First-principles data

Task: estimate the CCSD(T)//ωB97X-D3(BJ) result for e + ZrCl3(NSi2H6) → ZrCl2(NSi2H6)⁻ + Cl (gas-phase dissociative attachment, rearranged anion) (remark: not checked against measurements).
Answer: thermochemical threshold energy at 0 K 3.56 eV